DFT results

Calculations on F replacing O in argutite (GeO2) (best-case growth conditions for incorporation, μ_F = -3.29 eV and μ_O = -2.73 eV with the elemental standard states as zero) with r2SCAN with HSE06 band edges (remark: not checked against measurements) yield a formation energy with Fermi level at valence band top (charge +1) of -2.24 eV and a formation energy with Fermi level in mid gap of -0.36 eV.
With DD-RSH-CAM, we obtain for Cr on Nb's site in B-Nb2O5 (C2/c) (remark: this method missed its lab check) a highest stable charge of 1 e.
Calculations on the gas-phase reaction RuHF5 → RuF4 + HF with CCSD(T)//PBE0-D3(BJ) (remark: not checked against measurements; a species has a lower, rearranged form) yield a reaction enthalpy at 298 K of -241.3 kJ/mol.
With HSE06 on r2SCAN geometries, we obtain for a Ga atom (bonded to 6 O; 3.88 Å from the defect) at interstitial H (charge -1; as H on metal; nearest metals Zn at 1.7 Å, Zn at 1.8 Å, Zn at 1.9 Å, Ga at 3.1 Å and Ga at 3.5 Å) in amorphous gallium zinc oxide with an atomic Ga:Zn ratio of 2:1 (remark: such values missed their lab check; a learned potential made the glass; usually not the lowest form at this charge; includes a lasting rearrangement of the glass) a quadrupole coupling C_Q of ⁷¹Ga of -23.5 MHz.
With r2SCAN, we obtain for an O atom (bonded to 1 In and 3 Zn; 3.32 Å from the defect) at interstitial H (charge -1; as H on metal; nearest metals Zn at 1.6 Å, Zn at 1.9 Å, Zn at 2.1 Å, Zn at 2.3 Å and Zn at 3.0 Å) in amorphous 2:1:3 indium-gallium-zinc oxide (remark: such values missed their lab check; a learned potential made the glass; usually not the lowest form at this charge) a quadrupole coupling C_Q of ¹⁷O of 3.59 MHz and a field-gradient asymmetry η of 0.61.
Calculations on the gas-phase ion-pair formation e⁻ + GeMe3(CF3) → GeMe2(CF3)⁺ + CH3⁻ + e⁻ with r2SCAN-D4//ωB97X-D3(BJ) (remark: not checked against measurements) yield a thermochemical threshold energy at 0 K of 10.63 eV.
Calculations on the reaction [C4H9S]* + MoCl5 → Cl* + [C4H9S]MoCl4 at a full inhibitor layer of butanethiol (bound by BuSH + OH* → C4H9S* + H2O; 4.1 per nm²) on amorphous WO3 surface bearing 4.1 OH groups per square nanometer, a model of the native oxide on W metal (1.46 nm² supercell, gas pressure 10 Pa) with transition-state theory on rev-vdW-DF2//r2SCAN+rVV10 (remark: not checked against measurements; a lower path may exist; a structure isn't fully relaxed; an unconfirmed saddle; one patch of a glass that a learned potential made; other bonds change too; with estimated vibrations) yield a log10 of the reverse rate constant in s⁻¹ (400 °C) of 8.2.
Calculations on the reaction H2O* + O* → 2 OH* on Ni/Si-terminated NiSi(010) (axes b < a < c) with RPBE//rev-vdW-DF2 (remark: not checked against measurements) yield a reaction energy (each species adsorbed separately) of -0.64 eV.